{"compound": "zinc-blende SiGe", "space_group": "F-43m", "system": "W on Si's site, an ordered alloy, in its lowest form at each charge", "method": "r2SCAN", "remark": "not checked against measurements", "isotropic principal value of the elastic dipole (positive if it expands the crystal) (charge 0) [eV]": 3.8}
{"compound": "individual Cu adatom on Al(111) at +1.5% (tensile) in-plane biaxial strain", "method": "r2SCAN+rVV10", "distance to the nearest Al atom (at the easiest hop's saddle) [Å]": 2.33, "height above the clean surface's outermost atom (at the easiest hop's saddle) [Å]": 1.57, "Bader charge (at the easiest hop's saddle) [e]": -1.20, "magnitude of its Hirshfeld spin moment (at the easiest hop's saddle) [μB]": 0.00}
{"compound": "reaction MoO2(acac)2* → MoO2(CH3C(O)CC(CH3)O)(acac)* + H* on Mo(110) precovered with 24.0 B per nm²", "system": "1.75 nm² cell, acac: acetylacetonate", "method": "r2SCAN+rVV10//rev-vdW-DF2", "remark": "the same calculation in rev-vdW-DF2 missed its lab check on clean surfaces' barriers; the barrier may be too high, as the path starts above the reactants' lowest state; the search may have missed a lower arrangement of the layer; it binds differently on the clean surface", "energy of the transition state less that on the clean surface, both relative to the gas [eV]": 4.76}
{"compound": "Rh(CH2CHCH2)(CO)2 + HBr → RhH(CH2CHCH2)Br(CO)2 (gas phase, oxidative addition)", "method": "transition-state theory with Eckart tunneling on PBE0-D3(BJ)//ωB97X-D3(BJ)", "remark": "the same calculation in ωB97M-V missed its lab check on rates; may be far slower at low pressure", "log10 of the rate constant in cm³ molecule⁻¹ s⁻¹ (100 °C, high-pressure limit)": -19.3, "log10 of the rate constant in cm³ molecule⁻¹ s⁻¹ (200 °C, high-pressure limit)": -18.0, "log10 of the rate constant in cm³ molecule⁻¹ s⁻¹ (300 °C, high-pressure limit)": -17.2, "log10 of the rate constant in cm³ molecule⁻¹ s⁻¹ (400 °C, high-pressure limit)": -16.6}
{"compound": "non-crystalline In-Zn oxide of metal composition In:Zn = 1:5", "system": "Zn atom (bonded to 3 O and 1 H; to 4 O without the defect; 1.75 Å from the defect) at interstitial H (charge -1; as H on metal; nearest metals Zn at 1.7 Å, Zn at 1.7 Å, Zn at 1.7 Å, Zn at 3.3 Å and Zn at 3.4 Å)", "method": "r2SCAN", "remark": "such values missed their lab check; a learned potential made the glass; usually not the lowest form at this charge; the sign means little, as η is near 1", "quadrupole coupling C_Q of ⁶⁷Zn [MHz]": -19.2, "field-gradient asymmetry η": 0.94}
{"compound": "amorphous Si2N2O slab with 1.7 NH2, 3.4 OH and 3.4 NH per square nanometre, after adsorbing 5.1 HCl per square nanometre", "system": "in-plane supercell area: 1.18 nm2", "method": "r2SCAN+rVV10", "remark": "a rebuilt layer, which a real surface needn't reach; one patch of a glass that a learned potential made; the starting surface has a lower form", "number of broken back bonds in the cell": 2}
{"compound": "dissociation of adsorbed HCHO into HCO* and H* on Al-terminated Ni2Al3(10-11)", "method": "r2SCAN+rVV10//rev-vdW-DF2", "remark": "the same calculation in rev-vdW-DF2 missed its lab check; the barrier may be too low, as DFT didn't follow the whole path", "activation barrier from the adsorbed reactant [eV]": 0.91, "energy of the transition state relative to the gas-phase reactant [eV]": -1.88}
{"compound": "Ni(CH2CHCH2)2(ad) → Ni(CH2CHCH2)(CH2CHCH)(ad) + H(ad) on Ni/Si-terminated NiSi(111) precovered with CH3 at 5.2 × 10¹⁴ cm⁻²", "system": "periodic surface cell of 1.16 square nanometres", "method": "rev-vdW-DF2", "remark": "this method missed its lab check on clean surfaces' barriers; the surface itself rearranges; the layer rearranges into a higher form than its reference, and a lower one may exist; it binds differently on the clean surface", "energy of the transition state less that on the clean surface, both relative to the gas [eV]": 2.93}
{"compound": "hydroxylated β-Ga2O3(010) bearing 5.8 terminal OH and 5.8 μ-OH per nm²", "system": "band of the Ga-O stretch of OH bonded to Ga (mixed with the antisymmetric Ga-O stretch of OH bonded to two Ga; the 2nd highest in wavenumber of 3 such; 2 modes per cell), slab model with a cell area of 1.4 nm²", "method": "r2SCAN+rVV10", "remark": "noisy force constants; less sure, as it couples to atoms that were held", "share of the named motion in the band [%]": 65}
{"compound": "aminated (001) surface of monoclinic HfO2 with 3.8 bridging NH2 and 3.8 bridging OH groups per nm²", "system": "C atom (bonded to O and 2 C, and to N of the surface) of intact adsorbed hexafluoroacetylacetone (enol), areal coverage of 0.95 per square nanometer", "method": "r2SCAN ΔSCF on r2SCAN+rVV10 geometries", "remark": "its lab check passed, but had no case like this; the surface is metastable, as it has a lower form; at best metastable, as a reacted form is lower; a bond of the surface opens", "core-level C 1s binding energy (from the vacuum level of the adsorbate-free surface, calibrated to one measured line) [eV]": 292.39}
{"compound": "TMS-functionalized α-cristobalite SiO2(101) with 2.4 O-TMS and 2.4 OH per nm²", "system": "C atom (in C10H10Ni; bonded to H, 2 C and Ni; one of 8 alike) of reacted NiCp2 (turned into C11H13Ni (with CH3 from the slab, on Si)), areal coverage of 0.61 per square nanometer", "method": "PBEsol ΔSCF on r2SCAN+rVV10 geometries", "remark": "its lab check passed, but had no case like this; one of several forms of this termination; other products may be lower", "core-level C 1s binding energy (from the vacuum level of the adsorbate-free surface, calibrated to one measured line) [eV]": 288.96}
{"compound": "non-crystalline Ga-Zn oxide of metal composition Ga:Zn = 1:1", "system": "Ga atom (with a share of the trapped electrons; neighbours O at 1.90, 1.91 and 2.09 Å; nearest metal Zn at 2.52 Å; 1.62 Å from the defect) at an O vacancy (charge 0; the missing O was bonded to 2 Ga and 1 Zn; nearest metals Zn at 1.5 Å, Ga at 1.6 Å, Ga at 2.5 Å, Zn at 3.0 Å and Ga at 3.3 Å)", "method": "LAK ΔSCF on r2SCAN geometries", "remark": "not checked against measurements; a learned potential made the glass", "core-level Ga 2p binding-energy shift (relative to its element's mean in the defect-free film) [eV]": -0.26}
{"compound": "β-Si3N4(0001) with 6.0 OH and 6.0 NH per nm²", "system": "Ta atom (in C16H40N4Ta, which has no bond to the surface; bonded to 4 N) of reacted Ta(NtBu)(NEt2)3 (turned into C16H40N4Ta (with H from the slab, with no bond to the surface)), coverage 0.67 per nm²", "method": "r2SCAN on r2SCAN+rVV10 geometries", "remark": "the surface is metastable, as it has a lower form; other products may be lower", "Bader charge of Ta (ground state) [e]": 2.37, "Bader charge of Ta (with the core hole, counting its charge) [e]": 2.13, "adsorbate's gain of Bader electrons with the core hole (which overstates the charge transfer)": 0.06}
{"compound": "wurtzite AlN (0001) slab model (space group P63mc, 7 cation layers, no substrate)", "system": "2×2 periodicity with 3 × (OH⁻ on the positive-polarization face + H⁺ on the negative-polarization face), Y_Al doping of 1 per 33 Å² cell in the outermost cation layer at the positive-polarization face", "method": "LDA on r2SCAN+rVV10 geometries", "remark": "the same calculation in r2SCAN+rVV10 missed its lab check; includes a lasting rearrangement of the host", "segregation energy from the film's middle (negative if favorable) [eV per Y]": -3.305}
{"compound": "bare InAs(110)", "system": "band of the umbrella of CH3 bonded to Si (3 modes per cell) at the reacting site after the step SiMe3(NMe2) → SiMe3* + NMe2*, slab model with a cell area of 1.6 nm²", "method": "PBEsol", "remark": "not checked against measurements; the product may have lower forms", "infrared intensity (per cell, field normal to the surface) [km/mol]": 9.8}
{"compound": "reaction of SiHCl(CH3)2 with H2 to form SiH2ClCH3 and CH4 in the gas phase", "method": "ωB97M-V//ωB97X-D3(BJ)", "reaction enthalpy at 298 K [kJ/mol]": -4.4, "Gibbs energy of reaction at 100 °C and 1 bar [kJ/mol]": -11.4, "Gibbs energy of reaction at 200 °C and 1 bar [kJ/mol]": -12.7, "Gibbs energy of reaction at 300 °C and 1 bar [kJ/mol]": -13.6, "Gibbs energy of reaction at 400 °C and 1 bar [kJ/mol]": -14.1}
{"compound": "the reaction NiCp(NO)* → Ni(cyclo[CCHCHCHCH])(NO)* + H* on Al/Ni-terminated NiAl(110) precovered with 22.4 Ni per nm²", "system": "0.94 nm² cell", "method": "optB88-vdW//rev-vdW-DF2", "remark": "the same calculation in rev-vdW-DF2 missed its lab check on clean surfaces' barriers; the surface itself rearranges; the layer rearranges into a higher form than its reference, and a lower one may exist; it binds differently on the clean surface", "energy of the transition state less that on the clean surface, both relative to the gas [eV]": -2.28}
{"compound": "OH-covered Si(111), one OH per surface Si, after OH→Cl exchange of 2.6 groups per nm²", "system": "reaction OH(surface) + HCl(g) → Cl(surface) + H2O(g), in-plane supercell area: 1.15 nm2", "method": "RPBE//r2SCAN+rVV10", "remark": "r2SCAN+rVV10 missed its lab check on metals", "mean reaction energy (from zero up to this coverage) [eV]": -0.14, "mean reaction energy (from 0.9 per nm² up to this coverage) [eV]": -0.13}
{"compound": "fluorite calcium fluoride", "system": "Na_Ca-Na_Ca associate, lowest-energy configuration for each charge state", "method": "HSE06", "remark": "not checked against measurements", "relaxation volume (charge -1, Fermi level at the valence band top) [Å³]": 5.6, "relaxation volume (charge -1, Fermi level at the conduction band bottom) [Å³]": -6.6}
{"compound": "Ru(0001)-(2×2) with 0.25 ML of O in hcp sites", "system": "surface Ru atom (bonded to O and 9 Ru, and to Zn of the adsorbate; 1.2 Å below the adsorbate-free surface's top heavy atom) beside intact adsorbed ZnMe2, areal coverage of 0.99 per square nanometer", "method": "r2SCAN ΔSCF on r2SCAN+rVV10 geometries", "remark": "its lab check passed, but had no case like this; at best metastable, as a reacted form is lower", "core-level Ru 3d5/2 binding energy (from the Fermi level, calibrated to one measured line) [eV]": 279.97, "core-level Ru 3d5/2 binding-energy shift (relative to the substrate's own line) [eV]": -0.02, "initial-state part of the Ru 3d5/2 shift (relative to the substrate's own line) [eV]": 0.04, "final-state (screening) part of the Ru 3d5/2 shift (relative to the substrate's own line) [eV]": -0.06}
{"compound": "reaction of MoBr4 with CH3OH to form Mo(CH3O)Br3 and HBr in the gas phase", "method": "PBE0-D3(BJ)//ωB97X-D3(BJ)", "remark": "the same calculation in ωB97M-V missed its lab check on transition metals' reaction enthalpies", "reaction enthalpy at 298 K [kJ/mol]": 25.3}
{"compound": "non-crystalline In-Ga oxide of metal composition In:Ga = 2:1", "system": "O atom (of those within 4 Å) whose 1s level changes most at an O vacancy (charge 0)", "method": "r2SCAN ΔSCF", "remark": "not checked against measurements; a learned potential made the glass; some sites may ionize in a larger cell; some sites aren't minima in HSE06; some sites include a lasting rearrangement of the glass", "core-level O 1s binding-energy shift (relative to its element's mean in the defect-free film, mean over the 8 sites where it's bonded to 3 In and 1 Ga) [eV]": 0.19, "core-level O 1s binding-energy shift (relative to its element's mean in the defect-free film, mean over the 3 sites where it's bonded to 4 In) [eV]": 0.01, "core-level O 1s binding-energy shift (relative to its element's mean in the defect-free film, mean over the 5 sites where it's bonded to 1 In and 2 Ga) [eV]": 0.31}
{"compound": "wurtzite zinc(II) oxide", "space_group": "P6_3mc", "system": "Ag_Zn-N_O associate, charge 0, spin 1, about C1 symmetry, nucleus: O with 3 Zn at 1.94 to 1.95 Å and 1 Ag at 2.23 Å, 3.46 Å from the atom with the most spin", "method": "DD-PBE0 on HSE06 geometries", "remark": "the ground state is unsure", "isotropic ¹⁷O hyperfine coupling a [MHz]": -7.26, "axial ¹⁷O hyperfine coupling b (A∥ = a + 2b) [MHz]": -4.74, "quadrupole coupling eQVzz/h of ¹⁷O [MHz]": 0.87, "net spin on the atom (in its Voronoi cell) [electrons]": 0.064}
{"compound": "aqueous-phase HF attack that cleaves the Sc–O bond of the Sc-silicate model cluster Sc(OH)2(H2O)-OSi(OH)3", "system": "3 additional explicit waters, etchant concentration 1 mol/L, via initial coordination of the entering group to the metal", "method": "B3LYP-D4/C-PCM", "remark": "this method missed its lab check; the metal has fewer neighbors than in many solids, so may react far more easily than its film; the metal may hold too few waters; ωB97M-V's barriers on metals are below measured ones; forms with a further bridge, which can be much lower, were left out", "Gibbs energy rise at 25 °C (between the two points that set ωB97M-V's barrier) [kJ/mol]": 57.1}
{"compound": "non-crystalline Ga-Zn oxide of metal composition Ga:Zn = 2:1", "system": "O atom (bonded to 2 Ga and 1 Zn; 3.85 Å from the defect) (the higher in coupling of 2 such) at interstitial H (charge +1; as a hydroxyl; nearest metals Zn at 2.4 Å, Zn at 2.5 Å, Ga at 2.6 Å, Zn at 2.7 Å and Ga at 3.0 Å)", "method": "r2SCAN", "remark": "such values missed their lab check; a learned potential made the glass; includes a lasting rearrangement of the glass", "quadrupole coupling C_Q of ¹⁷O [MHz]": 5.42, "field-gradient asymmetry η": 0.36}
{"compound": "MoO2Br2* → MoOBr2* + O* step on Si-terminated t-MoSi2(112) at a N(CH3)2 precoverage of 4.0 nm⁻²", "system": "periodic surface cell of 1.24 square nanometres", "method": "harmonic transition-state theory on optB88-vdW//rev-vdW-DF2", "remark": "the same calculation in rev-vdW-DF2 missed its lab check on clean surfaces' barriers; the surface itself rearranges; may be too fast, as any rise to the separated fragments isn't counted", "log10 of the forward rate constant in s⁻¹ (200 °C)": 9.7, "log10 of the forward rate constant in s⁻¹ (300 °C)": 10.3, "log10 of the forward rate constant in s⁻¹ (400 °C)": 10.7}
{"compound": "TiN (titanium mononitride)", "space_group": "Fm-3m", "system": "Cr_i center", "method": "optB86b-vdW on r2SCAN geometries", "remark": "not checked against measurements", "solution energy (against bulk Cr) [eV]": 7.39}
{"compound": "amorphous Al2O3 on an amorphous In3GaZn2O8 substrate", "system": "Ga atom (bonded to 4 O at 1.78 to 1.92 Å; 2.6 Å from the defect's centre; 0.9 Å into the amorphous In3GaZn2O8 from the interface) at an O vacancy with added H (charge +3; 0.9 Å into the amorphous In3GaZn2O8 from the interface) in a stack", "method": "r2SCAN ΔSCF on HSE06 geometries", "remark": "atoms' shifts narrowly missed their lab check; one small model of the interface; includes a wider rearrangement of the stack; atoms move off their sites; the passivant doesn't stay bonded at the defect", "core-level Ga 2p binding-energy shift (relative to the mean line inside the amorphous In3GaZn2O8 without the defect) [eV]": 0.47}
{"compound": "clean cubic TaN(100) in a distorted geometry", "system": "Si atom (bonded to 3 H and Si, and to N of the surface) of intact adsorbed Si2H6, areal coverage of 0.65 per square nanometer", "method": "PBEsol ΔSCF on r2SCAN+rVV10 geometries", "remark": "its lab check passed, but had no case like this; the thin slab distorts; the surface is metastable, as it has a lower form; the slab is probably too thin, so it may be 0.4 eV off; at best metastable, as a reacted form is lower", "core-level Si 2p3/2 binding energy (from the Fermi level, calibrated to one measured line) [eV]": 101.20}
{"compound": "amorphous indium gallium zinc oxide with an atomic ratio of In:Ga:Zn = 10:1:1", "system": "O atom (bonded to 2 In and 1 Ga; to 3 In and 1 Ga without the defect; 3.24 Å from the defect) at an O vacancy (charge 0; the missing O was bonded to 3 In; nearest metals In at 2.1 Å, In at 2.2 Å, In at 2.8 Å, In at 3.6 Å and In at 3.6 Å)", "method": "LAK on r2SCAN geometries", "remark": "such values missed their lab check; a learned potential made the glass; it may ionize in a larger cell; includes a lasting rearrangement of the glass", "quadrupole coupling C_Q of ¹⁷O [MHz]": 5.12}
{"compound": "atomic P on the Si-terminated C49-TiSi2(021) surface", "system": "axes a < c < b, 1.2 P atoms/nm², most stable site", "method": "r2SCAN+rVV10 on rescaled rev-vdW-DF2 geometries", "remark": "the same calculation in rev-vdW-DF2 missed its lab check on pure metals; the real surface would probably be partly covered by its own adatoms", "adsorption energy (P taken from gaseous PH3 minus 3/2 H2, negative if exothermic) [eV]": -1.26}
{"compound": "a shorted capacitor of polar (Pca21) Hf0.5Zr0.5O2 (001) between O-ended RuO2(100) electrodes", "system": "8 cation planes thick, ordered alloy, rutile RuO2 strained to fit the film, abrupt single-domain model, polarization counted from cubic fluorite, with 1/2 O added for each outermost cation at its top interface, polarized away from the top interface", "method": "TASK on r2SCAN+rVV10 geometries", "remark": "the same calculation in HSE06 missed its lab check; sensitive to spin; the film became distorted at an interface", "electron barrier (interface that the polarization points away from) [eV]": 4.73, "electron barrier (interface that the polarization points toward) [eV]": 2.66, "hole barrier (interface that the polarization points away from) [eV]": 0.62, "hole barrier (interface that the polarization points toward) [eV]": 2.69}